Computed values

scalar-relativistic r²SCAN gives an isolated pair of neutral H and Sb atoms (lowest electronic state found, positive if the Sb end is positive) a dipole moment at a separation of 0.05 Å of -0.24 D, a dipole moment at a separation of 0.07 Å of -0.19 D, a dipole moment at a separation of 0.1 Å of -0.19 D, a dipole moment at a separation of 0.125 Å of -0.22 D, a dipole moment at a separation of 0.15 Å of -0.22 D and a dipole moment at a separation of 0.2 Å of -0.22 D.